DFT results

amorphous SiO2 with 4.1 OH per nm², reaction O-H* + HfCp(NMe2)3 → O-Hf(C5H5)(NMe2)2* + HNMe2 (HfCp(NMe2)3 = (cyclopentadienyl)tris(dimethylamido)hafnium) at a full inhibitor layer of butylphosphonic acid (bound by BuPO3H2 + OH* → PC4H10O3* + H2O; 3.4 per nm²), 1.45 nm² cell by r²SCAN+rVV10 (remark: not checked against measurements; from a constrained structure, not a true saddle; one patch of a glass that a learned potential made; the slab has a lower form; the true top may be higher) => transition-state energy referenced to the reactants at infinite separation 1.54 eV, activation energy Ea referenced to the adsorbed state 2.35 eV, ETS(inhibited) − ETS(uninhibited), each at its best site 3.14 eV